GGA-PBEsol run on Hf3C2N, (001) surface slab, t ≈ 14 Å, outermost C atoms replaced with Si finished: mean nearest-neighbour (NN) spacing = 2.250 Å, vertical distance between the top and bottom atoms = 13.46 Å, first-neighbor distance from a substitutional site to the film's host atoms = 2.575 Å
GGA-PBE run on delafossite PdCoO2 (11-20) in R-3m, rhombohedral, 8.6 Å thick layer finished: specific surface energy = 1.41 J/m2